Calculated properties

| Formula | Symmetry | System | Theory | Remark | Minimum nearest-neighbour distance for Bi [Å] |
|---|---|---|---|---|---|
| Ba2BiTaO6 | C2/m | - | PBE | - | 2.364 |
| rhombohedral BiAlO3 | R3c | - | PBE+D3(BJ) | doubtful | 2.361 |
| beta-BiI | - | C2/m configuration 1 prior to optimization | PBE+D3(BJ) | - | 3.040 |